Simulation summary

Calculations on an O atom (bonded to 1 In, 1 Ga and 1 Zn; 3.41 Å from the defect) at an O vacancy (charge 0; the missing O was bonded to 1 In, 2 Ga and 1 Zn; nearest metals In at 1.6 Å, Zn at 2.0 Å, Ga at 2.3 Å, Ga at 2.5 Å and Ga at 2.8 Å) in glassy InGaZnO4 with DFT (r2SCAN) (remark: such values missed their lab check; a learned potential made the glass) yield a ¹⁷O QCC (C_Q) of 5.19 MHz and a quadrupolar asymmetry parameter ηQ of 0.31.